| formula | case | functional | remark | change in specific resistance relative to the clean grain boundary [fΩ m²] | RA [fΩ m²] | mean electron reflection probability [%] | area-normalised Landauer conductance, G/A [×10¹⁵ S/m²] |
|---|---|---|---|---|---|---|---|
| O at the Σ9 (221)[1-10] symmetric tilt grain boundary in bcc W | interstitial, 1.11 solute atoms per nm² | r2SCAN + Landauer transport | this method missed its lab check on pure metals' clean boundaries; may not be converged | 0.010 | 1.85 | 60.7 | 0.3276 |
| Sc at the Σ5 (310)[001] symmetric tilt grain boundary in bcc Mo | substituting for Mo, 6.37 solute atoms per nm² | PBEsol + Landauer transport | the same calculation in r2SCAN missed its lab check on pure metals' clean boundaries; may not be converged | 0.924 | 1.56 | 66.4 | 0.4252 |
| fcc Ir Σ7(321)[-111] symmetric tilt GB with Ti solute | dopant on Ir site, 1.21 dopant atoms/nm² | LAK + Landauer transport | the same calculation in r2SCAN missed its lab check on pure metals' clean boundaries; the solute hardly binds there; the solute's site lies off the boundary plane; may not be converged | 0.037 | 0.853 | 62.7 | 0.7350 |
| fcc Al Σ11 (332)[1-10] symmetric tilt GB with Ti at the boundary | dopant on Al site, 2.67 dopant atoms/nm² | LAK + Landauer transport | the same calculation in r2SCAN missed its lab check on pure metals' clean boundaries; may not be converged | 0.239 | 0.620 | 45.8 | 0.7386 |
| Al at the Σ19 symmetric tilt GB in fcc Cu with boundary plane (331) and tilt axis [1-10] | dopant on Cu site, 0.9 dopant atoms/nm² | PBEsol + Landauer transport | the same calculation in r2SCAN missed its lab check on pure metals' clean boundaries; may not be converged | 0.009 | 0.261 | 23.2 | 0.8885 |
| Ni occupying Si sites at the (131) twin plane in C54 TiSi<sub>2</sub> | 2.74 solute atoms per nm², with a the shortest axis and c the longest | LAK + Landauer transport | the same calculation in r2SCAN missed its lab check on pure metals' clean boundaries; may not be converged | 0.030 | 1.94 | 54.9 | 0.2835 |
| substitutional Zn on the Al sublattice at the (211) twin boundary of θ-CuAl<sub>2</sub> | 1.36 solute atoms/nm² | PBEsol + Landauer transport | the same calculation in r2SCAN missed its lab check on pure metals' clean boundaries; may include another fault beside the boundary; may not be converged | 0.037 | 0.904 | 47.1 | 0.5214 |
| Σ3 (111)[1-10] symmetric tilt grain boundary of CsCl-structured NiAl with substitutional Mo on Al sites | 7.04 solute atoms/nm² | LAK + Landauer transport | the same calculation in r2SCAN missed its lab check on pure metals' clean boundaries; may not be converged | 0.837 | 1.55 | 62.6 | 0.4027 |